First-principles data

We ran DFT (r2SCAN) on TaTi₃Si₈ (Pmm2) (remark: doubtful: it includes the strain energy of another functional's geometry) and found that its ΔH_f is -0.5 eV atom⁻¹.